Calculated properties

At the ωB97M(2) with measured sublimation enthalpies level, the reaction MoCl5(g) + 5/2 H2O(g) → Mo(s) + 5/4 O2(g) + 5 HCl(g) (remark: the same calculation in ωB97M-V missed its lab check) shows a ΔH_r at 298 K of 5.49 eV.
According to ωB97M-V with measured sublimation enthalpies, the reaction Ru(C2H5)Cp(CO)2(g) + CH3OH(g) → Ru(s) + 7/2 C2H4(g) + 3 CO(g) (remark: this method missed its lab check) has a ΔH_r at 298 K of 2.42 eV.